First-principles data

transition-state theory on optB88-vdW//r2SCAN+rVV10 predicts that the reaction Mo(MeCp)(CO)2(NO) → O* + C8H7MoNO2* (Mo(MeCp)(CO)2(NO) = dicarbonyl(methylcyclopentadienyl)(nitrosyl)molybdenum) at a full inhibitor layer of acetic acid (bound by AcOH → C2H3O2* + ½ H2; 5.6 per nm²) on TiN (100), bare (1.78 nm² cell, gas at 10 Pa) (remark: not checked against measurements; from a constrained structure, not a true saddle; the final products' energy is unknown; the top may be a constrained point on the way into the layer; with estimated vibrations) has a log10 of the net rate per site in s⁻¹ at 150 °C, ignoring competing reactions of -40.8, a log10 of the net rate per site in s⁻¹ at 250 °C, ignoring competing reactions of -33.7 and a log10 of the net rate per site in s⁻¹ at 350 °C, ignoring competing reactions of -28.9.